Simulation summary

Task: estimate the r²SCAN+rVV10 result for substitutional defect Cl_S in an unsupported 2H-MoS2 sheet one monolayer thick (remark: not checked against measurements).
Answer: formation energy in the neutral charge state with gas-phase Cl2 and α-S as references 1.00 eV